adsorbate-free Cu(100), C atom (bonded to 2 H, C and S) of intact adsorbed EtSH, adsorption density 0.99 nm⁻² by RPBE ΔSCF on r²SCAN+rVV10 geometries (remark: its lab check passed, but had no case like this) -> core-level C 1s binding energy (from the Fermi level, calibrated to one measured line) 285.47 eV
adsorbate-free Ir(111), C atom (in C5H7CuO2; bonded to O and 2 C; one of 2 alike) of the adsorbed product of the step Cu(acac)2 → Cu(acac)* + acac*, adsorption density 0.98 nm⁻² by PBEsol ΔSCF on r²SCAN+rVV10 geometries (remark: its lab check passed, but had no case like this; the product may have lower forms; a charge-transfer final state, so the main line may lie higher) -> core-level C 1s binding energy (from the Fermi level, calibrated to one measured line) 286.01 eV
(0001)-oriented α-Al2O3 with its surface hydroxylated to 15.3 bridging OH per nm², C atom (in C4H13AlNO; bonded to 3 H and C) of the adsorbed product of the step O-AlH2(NEtMe2)* + H2O → O-AlH(OH)(NEtMe2)* + H2 (earlier: AlH3(NEtMe2) binds at O-H and loses H as H2), adsorption density 0.73 nm⁻² by PBEsol ΔSCF on r²SCAN+rVV10 geometries (remark: its lab check passed, but had no case like this; the product may have lower forms) -> core-level C 1s binding energy (from the vacuum level of the adsorbate-free surface, calibrated to one measured line) 289.12 eV
(0001) surface of ruthenium with every fcc hollow occupied by one hydrogen atom, C atom (bonded to 2 H and 2 C) of intact adsorbed (3-aminopropyl)triethoxysilane, adsorption density 0.63 nm⁻² by RPBE ΔSCF on r²SCAN+rVV10 geometries (remark: its lab check passed, but had no case like this; at best metastable, as a reacted form is lower; the hole is probably overscreened in this small cell) -> core-level C 1s binding energy (from the Fermi level, calibrated to one measured line) 285.34 eV
clean β-Si3N4(10-10) slab, C atom (in C6H6N; bonded to N and 2 C) of reacted aniline (split into C6H6N (on Si) and H (on N)), adsorption density 0.76 nm⁻² by PBEsol ΔSCF on r²SCAN+rVV10 geometries (remark: its lab check passed, but had no case like this; other products may be lower; less sure, as electrons probably drifted into a level that the hole pulls down) -> core-level C 1s binding energy (from the vacuum level of the adsorbate-free surface, calibrated to one measured line) 292.28 eV
amorphous InGaZnO4 bearing 6.9 OH groups per square nanometer, C atom (bonded to 3 H and N; C-N 1.46 Å; one of 2 alike) of intact adsorbed Hf(NEtMe)4, adsorption density 0.43 nm⁻² by r²SCAN ΔSCF on r²SCAN+rVV10 geometries (remark: its lab check passed, but had no case like this; one small patch, and a learned potential made the glass; the surface is metastable, as it has a lower form; at best metastable, as a reacted form is lower) -> core-level C 1s binding energy (from the vacuum level of the adsorbate-free surface, calibrated to one measured line) 289.84 eV
bare (110) face of InP, C atom (in CH3; bonded to 3 H, and to In of the surface) of the adsorbed product of the step AlMe3 → AlMe2* + Me*, adsorption density 0.68 nm⁻² by r²SCAN ΔSCF on r²SCAN+rVV10 geometries (remark: its lab check passed, but had no case like this; the product may have lower forms) -> core-level C 1s binding energy (from the vacuum level of the adsorbate-free surface, calibrated to one measured line) 287.84 eV
W(110)-(2×1) with 0.5 ML of O in threefold hollow sites, C atom (in C2H5; bonded to 3 H and C) of the adsorbed product of the step ZnEt2 → ZnEt* + Et*, adsorption density 0.88 nm⁻² by r²SCAN ΔSCF on r²SCAN+rVV10 geometries (remark: its lab check passed, but had no case like this; the product may have lower forms) -> core-level C 1s binding energy (from the Fermi level, calibrated to one measured line) 284.13 eV
bare GaAs(110), C atom (in C2H6N; bonded to 3 H and N; one of 2 alike) of the adsorbed product of the step Ti(NMe2)4 → Ti(NMe2)3* + NMe2*, coverage 0.74 per nm² by PBEsol ΔSCF on r²SCAN+rVV10 geometries (remark: its lab check passed, but had no case like this; the product may have lower forms) -> core-level C 1s binding energy (from the vacuum level of the adsorbate-free surface, calibrated to one measured line) 289.98 eV
bare θ-TaN(0001), ending in Ta, C atom (in C2H5O; bonded to 3 H and C) of reacted EtOH (split into C2H5O (on Ta) and H (on Ta)), coverage 1.12 per nm² by PBEsol ΔSCF on r²SCAN+rVV10 geometries (remark: its lab check passed, but had no case like this; the surface is metastable, as it has a lower form; other products may be lower) -> core-level C 1s binding energy (from the Fermi level, calibrated to one measured line) 284.90 eV
OH-terminated bixbyite In2O3(111) with a bridging OH density of 3.4 nm⁻², C atom (in C2H3O2; bonded to 3 H and C) of reacted acetic acid (split into C2H3O2 (on In) and H (on O)), adsorption density 0.56 nm⁻² by HSE06 ΔSCF on r²SCAN+rVV10 geometries (remark: other products may be lower) -> core-level C 1s binding energy (from the vacuum level of the adsorbate-free surface, calibrated to one measured line) 290.05 eV
amorphous SiO2 bearing 2.1 trimethylsiloxy (OSiMe3) groups and 2.1 OH per nm², C atom (in C6H10; bonded to 2 C, and to C of the surface) of reacted 3-hexyne (turned into C7H13 (with CH3 from the slab, on Si)), adsorption density 0.69 nm⁻² by r²SCAN ΔSCF on r²SCAN+rVV10 geometries (remark: its lab check passed, but had no case like this; one small patch, and a learned potential made the glass; the surface is metastable, as it has a lower form; other products may be lower) -> core-level C 1s binding energy (from the vacuum level of the adsorbate-free surface, calibrated to one measured line) 289.23 eV
hydroxylated monoclinic HfO2(-111) surface (2.3 terminal OH/nm², 2.3 bridging OH/nm²), C atom (in C8H10O2Ru; bonded to 3 C and Ru; one of 2 alike) of the adsorbed product of the step Ru(dmbd)(CO)3 → Ru(dmbd)(CO)2* + CO (dmbd = 2,3-dimethylbutadiene), adsorption density 0.76 nm⁻² by HSE06 ΔSCF on r²SCAN+rVV10 geometries (remark: its lab check passed, but had no case like this; the product may have lower forms) -> core-level C 1s binding energy (from the vacuum level of the adsorbate-free surface, calibrated to one measured line) 289.99 eV
NiSi(010) (clean surface, Pnma indexing, b = shortest axis), C atom (bonded to H and 2 C, and to Ni of the surface) of intact adsorbed CpH, adsorption density 0.89 nm⁻² by r²SCAN ΔSCF on r²SCAN+rVV10 geometries (remark: its lab check passed, but had no case like this; the thin slab distorts; the surface is metastable, as it has a lower form) -> core-level C 1s binding energy (from the Fermi level, calibrated to one measured line) 284.27 eV
p(2×2) asymmetric-dimer reconstruction of clean Ge(100), C atom (in CO; bonded to O, and to Ge of the surface) of reacted W(CO)6 (split into C5O5W (on Ge) and CO (on Ge)), adsorption density 0.78 nm⁻² by HSE06 ΔSCF on r²SCAN+rVV10 geometries (remark: its lab check passed, but had no case like this; other products may be lower; less sure, as electrons probably drifted into a level that the hole pulls down) -> core-level C 1s binding energy (from the vacuum level of the adsorbate-free surface, calibrated to one measured line) 291.94 eV
(111) surface of TiN with a full NH overlayer where the next nitrogen layer would lie, C atom (in C2H6Ga; bonded to 3 H and Ga; one of 2 alike) of the adsorbed product of the step N-H* + GaMe3 → N-GaMe2* + CH4, adsorption density 1.08 nm⁻² by PBEsol ΔSCF on r²SCAN+rVV10 geometries (remark: its lab check passed, but had no case like this; an idealized termination; the product may have lower forms; the hole is probably overscreened in this small cell) -> core-level C 1s binding energy (from the Fermi level, calibrated to one measured line) 284.47 eV
clean anatase TiO2(101), C atom (bonded to 2 H, C and Al; one of 2 alike) of intact adsorbed AlEt3, adsorption density 0.86 nm⁻² by HSE06 ΔSCF on r²SCAN+rVV10 geometries (remark: its lab check passed, but had no case like this; at best metastable, as a reacted form is lower) -> core-level C 1s binding energy (from the vacuum level of the adsorbate-free surface, calibrated to one measured line) 288.17 eV
bare (110) face of RuAl, C atom (bonded to H, 2 C and Co, and to Ru of the surface) of intact adsorbed CoCp2, adsorption density 1.00 nm⁻² by RPBE ΔSCF on r²SCAN+rVV10 geometries (remark: its lab check passed, but had no case like this; partly dissociated, with a bond stretched by over 18%; may be in another magnetic state; at best metastable, as a reacted form is lower) -> core-level C 1s binding energy (from the Fermi level, calibrated to one measured line) 284.20 eV
bare (111) face of Cu2O, C atom (in C8H21N2Si; bonded to 3 H and C, and to Cu of the surface) of reacted SiH2(NHtBu)2 (split into C8H21N2Si (on Cu and O) and OH (with O from the slab, with no bond to the surface)), adsorption density 0.81 nm⁻² by r²SCAN ΔSCF on r²SCAN+rVV10 geometries (remark: its lab check passed, but had no case like this; another termination may be more stable; the surface is metastable, as it has a lower form; includes a rearrangement of the slab; other products may be lower) -> core-level C 1s binding energy (from the vacuum level of the adsorbate-free surface, calibrated to one measured line) 290.06 eV
hydroxylated monoclinic ZrO2 (-111) facet with 4.5 μ-OH groups per nm², C atom (bonded to 3 H and N; C-N 1.47 Å; one of 3 alike) of intact adsorbed Zr(NEtMe)4, adsorption density 0.75 nm⁻² by r²SCAN ΔSCF on r²SCAN+rVV10 geometries (remark: its lab check passed, but had no case like this; a bond of the surface opens) -> core-level C 1s binding energy (from the vacuum level of the adsorbate-free surface, calibrated to one measured line) 289.64 eV
bare Pt(111), C atom (in CO; bonded to O, and to 3 Pt of the surface; one of 2 alike) of the adsorbed product of the step W(CO)5* → W(CO)4* + CO* (earlier: W(CO)6 dissociates at its bond to CO), coverage 0.94 per nm² by PBEsol ΔSCF on r²SCAN+rVV10 geometries (remark: its lab check passed, but had no case like this; the program warned about the relaxation's electronic state; the product may have lower forms) -> core-level C 1s binding energy (from the Fermi level, calibrated to one measured line) 285.86 eV
adsorbate-free Rh(111), C atom (in C2H4; bonded to 2 H and C, and to Rh of the surface; one of 2 alike) of the adsorbed product of the step Et* → CH2=CH2* + H* (earlier: Et is adsorbed alone), adsorption density 1.01 nm⁻² by RPBE ΔSCF on r²SCAN+rVV10 geometries (remark: the product may have lower forms) -> core-level C 1s binding energy (from the Fermi level, calibrated to one measured line) 283.76 eV
amorphous Ta2O5 bearing 4.7 OH groups per square nanometer, C atom (in C6H15O3Ti; bonded to 3 H and C; one of 4 alike) of the adsorbed product of the step O-Ti(OiPr)3* + H2O → O-Ti(OH)(OiPr)2* + iPrOH (earlier: Ti(OiPr)4 binds at O-H and loses OiPr as iPrOH), adsorption density 0.79 nm⁻² by HSE06 ΔSCF on r²SCAN+rVV10 geometries (remark: its lab check passed, but had no case like this; one small patch, and a learned potential made the glass; the surface is metastable, as it has a lower form; the product may have lower forms) -> core-level C 1s binding energy (from the vacuum level of the adsorbate-free surface, calibrated to one measured line) 289.17 eV
Si0.5Ge0.5(100)-(2×1), with one Cl on each dimer atom, C atom (in C5H5Mg; bonded to H, 2 C and Mg; one of 5 alike) of reacted MgCp2 (turned into C10H10ClMg (with Cl from the slab, on Cl and Si)), coverage 0.82 per nm² by HSE06 ΔSCF on r²SCAN+rVV10 geometries (remark: its lab check passed, but had no case like this; one random arrangement of the alloy; other products may be lower) -> core-level C 1s binding energy (from the vacuum level of the adsorbate-free surface, calibrated to one measured line) 289.41 eV